Calculations on substitutional Pt on the Ir site in Y2IrPd3Ga4 intermetallic (P-4m2, tetragonal) (1 in 4) with r2SCAN yield an a-axis lattice constant of 4.162 angstrom, a c lattice constant of 10.49 angstrom, an average distance from the dopant site to its 4 nearest neighbors of 2.518 angstrom and a ΔV/V (per-atom volumes) of 0.114 %.